Task: estimate the r2SCAN+rVV10 result for the reaction Si-CH3 + H2 → Si-H + CH4 of one molecule with one Si-CH3 bond in porous organosilicate glass (SiCOH) with a CH3:Si ratio of 2:3 (Si27C18O45H54 model) (pre-reaction complex at one 1.84 Å Si–C bond chosen for a low-energy transition state, attacked Si bonded to 3 O and 1 C, leaving C bonded to 3 H and 1 Si at 109°, 111° and 112° to that bond) (remark: the glass is a bond-switching model).
Answer: partial charge of the attacked silicon from Bader analysis 3.15 e, Bader effective charge of the departing C atom -0.80 e, Bader charge on the attacking H atom of the molecule -0.01 e and net Bader charge on the transferring H 0.01 e

Task: estimate the r2SCAN+rVV10 result for the reaction Si-C + HF → Si-F + H-C of one molecule with one Si-C bond in amorphous SiOCN with 11 at.% H (Si40O40N18C10H14 model) (at one 1.98 Å bond picked for a low transition state, with the attacked Si bonded to 2 O, 1 N and 1 C, and the leaving C to 2 H and 2 Si at angles of 97°, 109° and 140° to the bond, at the transition state) (remark: the glass is a bond-switching model).
Answer: partial charge of the attacked silicon from Bader analysis 3.05 e, Bader effective charge of the departing C atom -1.27 e, Bader charge of the molecule-derived F -0.82 e and net Bader charge on the transferring H 0.64 e

Task: estimate the r2SCAN+rVV10 result for the reaction Si-N + HF → Si-F + H-N of one molecule with one Si-N bond in amorphous SiN:H network in which H makes up 20% of the atoms (Si44N62H26 cell) (at one 1.78 Å bond picked for a low transition state, with the attacked Si bonded to 4 N, and the leaving N to 1 H and 2 Si at angles of 112° and 133° to the bond, at the transition state) (remark: the glass is a bond-switching model; the highest of 2 saddles; the attacked bond doesn't fully break; a higher saddle may lie on the way).
Answer: partial charge of the attacked silicon from Bader analysis 3.01 e, Bader effective charge of the departing N atom -1.74 e, Bader charge of the molecule-derived F -0.82 e and net Bader charge on the transferring H 0.54 e

Q: What does r2SCAN+rVV10 give for the reaction Si-OH + NH3 → Si-NH2 + H2O of one molecule with one Si-OH bond in amorphous SiO2 with one OH group to six Si (modelled as Si36O75H6) (at one 1.61 Å bond picked for a low transition state, with the attacked Si bonded to 4 O, and the leaving O to 1 H and 1 Si at an angle of 131° to the bond, in the product) (remark: the glass is a bond-switching model)?
A: The partial charge of the attacked silicon from Bader analysis is 3.22 e and the Bader charge of the molecule-derived N is -1.64 e.

Task: estimate the r2SCAN+rVV10 result for the reaction Si-N + HCl → Si-Cl + H-N of one molecule with one Si-N bond in hydrogenated a-SiCN containing 39 atom % H (Si36N22C28H54 supercell) (at one 1.77 Å bond picked as typical, with the attacked Si bonded to 3 N and 1 C, and the leaving N to 3 Si at angles of 118° and 122° to the bond, with the molecule beside it, before it reacts) (remark: the glass is a bond-switching model; the molecule is no longer intact at the start).
Answer: partial charge of the attacked silicon from Bader analysis 2.99 e, Bader effective charge of the departing N atom -2.06 e, Bader charge of the molecule-derived Cl -0.78 e and net Bader charge on the transferring H 0.48 e

Task: estimate the r2SCAN+rVV10 result for the reaction Si-O + H2O → Si-OH + H-O of one molecule with one Si-O bond in a-SiO2 (state: before adding the molecule, site: one bond picked for low ETS, r = 1.63 Å, attacked Si coordination: 4 O, leaving O coordination: 2 Si at 117° to the bond) (remark: a learned potential made the glass).
Answer: partial charge of the attacked silicon from Bader analysis 3.25 e and Bader effective charge of the departing O atom -1.62 e

Q: What does r2SCAN+rVV10 give for the reaction Si-O + H2O → Si-OH + H-O of one molecule with one Si-O bond in fluorosilicate glass (SiOF) with 7% F (modelled as Si36F8O68) (at one 1.62 Å bond picked as typical, with the attacked Si bonded to 4 O, and the leaving O to 2 Si at an angle of 135° to the bond, at the transition state) (remark: the glass is a bond-switching model)?
A: The partial charge of the attacked silicon from Bader analysis is 3.27 e, the Bader effective charge of the departing O atom is -1.54 e, the Bader charge of the molecule-derived O is -1.37 e and the net Bader charge on the transferring H is 0.65 e.

Q: What does r2SCAN+rVV10 give for the reaction Si-N + H2 → Si-H + H-N of one molecule with one Si-N bond in a-Si3N4 (reactant complex, one representative bond of original length 1.74 Å between the attacked Si (bound to 4 N) and the leaving N (bound to 3 Si, at 93° and 145° to the bond)) (remark: a learned potential made the glass)?
A: The partial charge of the attacked silicon from Bader analysis is 3.04 e, the Bader effective charge of the departing N atom is -2.30 e, the Bader charge on the attacking H atom of the molecule is -0.09 e and the net Bader charge on the transferring H is 0.04 e.

Task: estimate the r2SCAN+rVV10 result for the reaction Si-CH3 + HCl → Si-Cl + CH4 of one molecule with one Si-CH3 bond in amorphous Si40C44H60 (SiC:H, [H] = 42 at.%) (at one 1.87 Å bond picked for a low transition state, with the attacked Si bonded to 1 H and 3 C, and the leaving C to 3 H and 1 Si at angles of 107°, 112° and 114° to the bond, before the molecule comes) (remark: the glass is a bond-switching model).
Answer: partial charge of the attacked silicon from Bader analysis 2.70 e and Bader effective charge of the departing C atom -0.74 e

Q: What does r2SCAN+rVV10 give for the reaction Si-Si + NH3 → Si-NH2 + H-Si of one molecule with one Si-Si bond in amorphous hydrogenated silicon with 10 at.% hydrogen content (simulated as H12Si108) (at one 2.37 Å bond picked as typical, with the attacked Si bonded to 4 Si, and the leaving Si to 4 Si at angles of 90°, 96° and 116° to the bond, in the product) (remark: a learned potential made the glass; other bonds change too)?
A: The partial charge of the attacked silicon from Bader analysis is 0.58 e, the Bader effective charge of the departing Si atom is 1.30 e, the Bader charge of the molecule-derived N is -1.67 e and the net Bader charge on the transferring H is -0.64 e.

Q: What does r2SCAN+rVV10 give for the reaction Si-N + H2 → Si-H + H-N of one molecule with one Si-N bond in amorphous SiBCN with 8 at.% H (Si28B24N54C8H10 model) (at one 1.74 Å bond picked as typical, with the attacked Si bonded to 4 N, and the leaving N to 1 B and 2 Si at angles of 116° and 121° to the bond, before the molecule comes) (remark: the glass is a bond-switching model)?
A: The partial charge of the attacked silicon from Bader analysis is 3.10 e and the Bader effective charge of the departing N atom is -2.31 e.

Task: estimate the r2SCAN+rVV10 result for the reaction Si-C + HF → Si-F + H-C of one molecule with one Si-C bond in hydrogenated a-SiCN containing 21 atom % H (Si46N32C26H28 supercell) (at one 1.96 Å bond picked for a low transition state, with the attacked Si bonded to 1 N and 3 C, and the leaving C to 4 Si at angles of 85°, 110° and 132° to the bond, before the molecule comes) (remark: the glass is a bond-switching model).
Answer: partial charge of the attacked silicon from Bader analysis 2.73 e and Bader effective charge of the departing C atom -2.64 e

Task: estimate the r2SCAN+rVV10 result for the reaction Si-O + HCl → Si-Cl + H-O of one molecule with one Si-O bond in a-Si2N2O (at one 1.6 Å bond picked as typical, with the attacked Si bonded to 3 O and 1 N, and the leaving O to 2 Si at an angle of 145° to the bond, before the molecule comes) (remark: a learned potential made the glass).
Answer: partial charge of the attacked silicon from Bader analysis 3.23 e and Bader effective charge of the departing O atom -1.65 e

Q: What does r2SCAN+rVV10 give for the reaction Si-O + NH3 → Si-NH2 + H-O of one molecule with one Si-O bond in Si30C10O55H30 model of organosilicate glass (SiCOH) with a methyl-to-silicon ratio of 1:3 (in the final state, for one site chosen for a low-lying TS (bond length 1.62 Å, attacked Si neighbors: 4 O, leaving O neighbors: 2 Si, Si–O–Si angle: 122°)) (remark: the glass is a bond-switching model)?
A: The partial charge of the attacked silicon from Bader analysis is 3.22 e, the Bader effective charge of the departing O atom is -1.52 e, the Bader charge of the molecule-derived N is -1.61 e and the net Bader charge on the transferring H is 0.66 e.

Q: What does r2SCAN+rVV10 give for the reaction Si-N + HF → Si-F + H-N of one molecule with one Si-N bond in a-Si4O5N2 (product of the attack on Si with 3 N and 1 O neighbours, at one 1.62 Å bond chosen for a low-lying transition state, the departing N joined to 2 Si at 142° to the bond) (remark: a learned potential made the glass; the attacked bond doesn't fully break)?
A: The partial charge of the attacked silicon from Bader analysis is 3.18 e, the Bader effective charge of the departing N atom is -1.97 e, the Bader charge of the molecule-derived F is -0.88 e and the net Bader charge on the transferring H is 0.44 e.

Q: What does r2SCAN+rVV10 give for the reaction Si-O + HCl → Si-Cl + H-O of one molecule with one Si-O bond in glassy phosphosilicate network of composition Si32P4O74 with 0.125 P atoms per Si (initial state with the molecule next to one 1.63 Å bond chosen for a low-lying TS, where the attacked Si has 4 O neighbors and the leaving O has 2 Si, at 127° to that bond) (remark: the glass is a bond-switching model)?
A: The partial charge of the attacked silicon from Bader analysis is 3.27 e, the Bader effective charge of the departing O atom is -1.62 e, the Bader charge of the molecule-derived Cl is -0.36 e and the net Bader charge on the transferring H is 0.35 e.

Q: What does r2SCAN+rVV10 give for the reaction Si-O + NH3 → Si-NH2 + H-O of one molecule with one Si-O bond in a-MgSiO3 (at one 1.61 Å bond picked as typical, with the attacked Si bonded to 4 O, and the leaving O to 1 Si and 3 Mg at angles of 82°, 99° and 113° to the bond, in the product) (remark: a learned potential made the glass; other bonds change too; the attacked bond doesn't fully break)?
A: The partial charge of the attacked silicon from Bader analysis is 3.22 e, the Bader effective charge of the departing O atom is -1.54 e, the Bader charge of the molecule-derived N is -1.62 e and the net Bader charge on the transferring H is 0.66 e.

Q: What does r2SCAN+rVV10 give for the reaction Si-H + H2O → Si-OH + H2 of one molecule with one Si-H bond in silicon-rich a-SiN:H ([H] = 13 at.%, cell composition Si52N56H16) (at one 1.48 Å bond picked as typical, with the attacked Si bonded to 1 H and 3 N, and the leaving H to 1 Si, before the molecule comes) (remark: the glass is a bond-switching model)?
A: The partial charge of the attacked silicon from Bader analysis is 3.01 e and the Bader effective charge of the departing H atom is -0.68 e.

Task: estimate the r2SCAN+rVV10 result for the reaction Si-O + H2O → Si-OH + H-O of one molecule with one Si-O bond in amorphous Si44O66 (SiOₓ, x = 1.5) (transition state for attack on a representative 1.6 Å Si–O bond, attacked Si coordinated by 4 O, leaving O by 2 Si at 156° to that bond) (remark: the glass is a bond-switching model; the attacked bond doesn't fully break; a higher saddle may lie on the way).
Answer: partial charge of the attacked silicon from Bader analysis 3.26 e, Bader effective charge of the departing O atom -1.55 e, Bader charge of the molecule-derived O -1.40 e and net Bader charge on the transferring H 0.67 e

Q: What does r2SCAN+rVV10 give for the reaction Si-C + NH3 → Si-NH2 + H-C of one molecule with one Si-C bond in organosilicate glass (SiCOH) with CH2 as a quarter of its bridges (modelled as Si32C16O48H32) (at one 1.87 Å bond picked as typical, with the attacked Si bonded to 2 O and 2 C, and the leaving C to 2 H and 2 Si at angles of 109°, 110° and 111° to the bond, at the transition state) (remark: the glass is a bond-switching model)?
A: The partial charge of the attacked silicon from Bader analysis is 3.04 e, the Bader effective charge of the departing C atom is -1.20 e, the Bader charge of the molecule-derived N is -1.48 e and the net Bader charge on the transferring H is 0.44 e.

Q: What does r2SCAN+rVV10 give for the reaction Si-O + HF → Si-F + H-O of one molecule with one Si-O bond in OSG network (SiCOH) of composition Si22C22O33H66 with as many CH3 groups as silicon atoms (product structure for one 1.63 Å bond taken as typical, between an attacked Si with 3 O and 1 C nearest neighbours and a leaving O with 2 Si at 133° to the bond) (remark: the glass is a bond-switching model)?
A: The partial charge of the attacked silicon from Bader analysis is 3.16 e, the Bader effective charge of the departing O atom is -1.45 e, the Bader charge of the molecule-derived F is -0.86 e and the net Bader charge on the transferring H is 0.64 e.

Q: What does r2SCAN+rVV10 give for the reaction Si-O + H2 → Si-H + H-O of one molecule with one Si-O bond in amorphous Si-O-C network in which 9% of the atoms are C and none are H (model stoichiometry Si42C10O64) (pristine network before the molecule arrives, at one representative 1.61 Å bond from the attacked Si in its SiO4 unit to the leaving O, which bridges 2 Si at 129°) (remark: the glass is a bond-switching model)?
A: The partial charge of the attacked silicon from Bader analysis is 3.27 e and the Bader effective charge of the departing O atom is -1.63 e.